YPd9Ga2 [No. 123] by DFT (r2SCAN) → bulk modulus B 160 GPa
BaPd6Al12 [No. 166] by DFT (r2SCAN) → optical reflectivity R at 450 nm 60 %, optical reflectivity R at 550 nm 59 %, optical reflectivity R at 633 nm 58 %, optical reflectivity R at 650 nm 59 %
AcHgIO6 [P312] by DFT (r2SCAN) → in-plane (ab) electron effective mass 0.43 m0, electron m* (∥ c) 0.50 m0
SrAg2CrF8 [P2/m] by r²SCAN+U → D(EF) 0.089 per eV per atom
CoAsTe [No. 14] by DFT (r2SCAN) → B/G 1.35, compressional wave velocity 5.34 km s⁻¹, transverse speed of sound 3.26 km s⁻¹, average sound speed v_avg 3.60 km s⁻¹, Debye temperature θD 406 K, κ_min 0.95 W/m·K
VMnNiPt [No. 47] by r²SCAN + spin-orbit coupling → MAE/V 2.38 MJ/m³, MAE 0.39 meV per magnetic atom, μ₀H_a 15 T, hardness parameter κ 4.32, theoretical maximum energy product 32 kJ/m³, μ₀M_spin 0.40 T
La2Co3CuAs4 [No. 115] by DFT (r2SCAN) → heat of formation -0.76 eV/atom
In4Te3 [Pnnm] by r²SCAN + spin-orbit coupling → energy separation of the spin-split valence bands 0.00 meV, valence-band spin-splitting strength αv 0.00 eV Å, spin-splitting energy ΔE (CB) 0.00 meV, conduction band spin splitting parameter αc 0.00 eV Å
Ti2TaSn [No. 63] by DFT (r2SCAN) → C44 45.9 GPa, C55 60.1 GPa, C66 74.2 GPa
C11H8FNO [No. 2] by r²SCAN+rVV10 → heat of formation -0.17 eV/atom
Y2MnZnC [No. 123] by DFT (r2SCAN) (remark: With all its spins parallel, the crystal lies 246 meV per spin above this order in r2SCAN, which is far more than in the model. So its spins don't follow the model, and none of these values can be relied on) → avg. spin mag. moment per Mn (own + induced) 2.52 Bohr magnetons
Ba5SrGa4 [C2/m] by DFT (r2SCAN) → C46 2.9 GPa